Calculated properties

amorphous oxide with a metal composition of In:Ga:Zn = 5:1:6, O atom (bonded to 2 In and 2 Zn; 3.05 Å from the defect) at an O vacancy holding one H (charge +1; as H on metal; the missing O was bonded to 1 In, 1 Ga and 1 Zn; nearest metals Zn at 1.8 Å, Ga at 2.0 Å, In at 2.7 Å, Zn at 3.3 Å and Zn at 3.4 Å)
functional: r2SCAN meta-GGA
remark: such values missed their lab check; a learned potential made the glass
quadrupole coupling C_Q of ¹⁷O: 2.57 MHz
field-gradient asymmetry η: 0.42

a-InGaZnO4 model prepared by cooling at 3 K/ps, interstitial H (charge 0; as H on metal; nearest metals Zn at 1.8 Å, Ga at 2.7 Å, Zn at 2.8 Å, Ga at 3.1 Å and Ga at 3.2 Å)
functional: HSE06 on r²SCAN geometries
remark: not checked against measurements; a learned potential made the glass; this form is never the stable one in HSE06
standard deviation of the whole ESR pattern from In, Ga and H hyperfine splittings: 21.8 mT
standard deviation of the whole ESR pattern from In, Ga and H hyperfine splittings (without the nucleus that adds most): 2.6 mT
participation ratio of the spin (as a share of a cell of about 170 atoms): 0.021

gaseous SiMe2(NHMe), name: dimethyl(methylamido)silicon
functional: ωB97M-V//ωB97X-D3(BJ)
Si 3p share of the extra electron's orbital in the relaxed anion: 60 %
Si 3s share of the extra electron's orbital in the relaxed anion: 20 %
C 2p share of the extra electron's orbital in the relaxed anion: 7 %
H 1s share of the extra electron's orbital in the relaxed anion: 6 %
root-mean-square radius of the extra electron's orbital in the relaxed anion: 1.9 Å

fcc Rh symmetric tilt Σ5 (310)/[001] GB with Zn solute, one impurity atom per 0.91 nm²
functional: r2SCAN meta-GGA
remark: not checked against measurements
free-surface segregation energy from a substitutional site in bulk Rh (negative if bound) (solute left where the cleavage finds it): -0.33 eV

Si(NHSiH3)F2-NHSiH3 + H2O reaction in aqueous solution (Si–N cleavage, silicon nitride cluster model), associative reaction in pure water with 3 more waters included explicitly
functional: LC-ωPBE-D3(BJ)/SMD//B3LYP-D4
remark: this method missed its lab check
Gibbs energy of the product complex relative to the separated reactants (25 °C): -24.2 kJ/mol

one Ta atom on free-standing monolayer 1T-PtSe2 with one Pt vacancy
functional: rev-vdW-DF2 on r²SCAN+rVV10 geometries
remark: the same calculation in r2SCAN+rVV10 missed its lab check; the atom pulls one of the sheet's from its place; a much deeper state that heals the lattice may be missing
binding energy (at its deepest site, against the free atom, positive if bound): 11.63 eV

SiO2 on the polar planes of SiC (4H polytype, model 3), C atom (bonded to 3 Si at 1.78 to 1.79 Å; 3.1 Å from the defect's centre; 0.8 Å into the 4H-SiC from the interface at the C face (000-1) of 4H-SiC) at a C dangling bond (backed by three Si) with added F (charge -2; 0.1 Å into the 4H-SiC from the interface at the C face (000-1) of 4H-SiC) in a stack
functional: r²SCAN ΔSCF on HSE06 geometries
remark: atoms' shifts narrowly missed their lab check; one small model of the interface
core-level C 1s binding-energy shift (relative to the mean line inside the 4H-SiC without the defect): -2.53 eV

layered hexagonal (held flat) GaN with Mg on 6.25% of the cation sites and compensating vacancies on 2.08% of the N sites, stress-free, one quasi-random Ga45Mg3N47 cell
functional: r²SCAN+rVV10
mean Bader charge of Ga: 1.69 e
mean Bader charge of Mg: 1.70 e
mean Bader charge of N: -1.73 e